{"compound": "V_O+NH near the interface of amorphous HfO₂ on amorphous In₂O₃", "system": "d_int = 5.4 Å (in a-HfO₂, from interface #1)", "method": "HSE", "remark": "one site in one model; the passivant doesn't stay bonded at the defect; a nearby site is lower; a lower state of another sort isn't counted; includes a wider rearrangement of the stack; this method missed its lab check", "thermodynamic transition level ε(+4/+2) relative to the valence band maximum of amorphous In₂O₃ [eV]": 1.39, "thermodynamic transition level ε(+2/0) relative to the valence band maximum of amorphous In₂O₃ [eV]": 1.50}